Computed values

Task: estimate the DFT-PBEsol result for an ordered Sc0.6In0.4N(010) slab (Immm, no. 71) (4.6 Å slab).
Answer: surface energy 1.07 J/m^2

Q: What does DFT (LDA) give for an ordered Mg0.5Zn0.5O(010) slab (Cm, no. 8) (8.1 Å slab)?
A: The surface energy is 1.45 J/m^2.

Task: estimate the PET-OMat-S (machine-learned potential) result for a La3Sc(100) slab (Imm2, no. 44) (3.6 Å slab).
Answer: surface energy 0.88 J/m^2

Q: What does PET-OMat-S (machine-learned potential) give for an ordered Mg2Si0.5Ge0.5(11-20) slab (R-3m, no. 166) (9.0 Å slab)?
A: The surface energy is 0.74 J/m^2.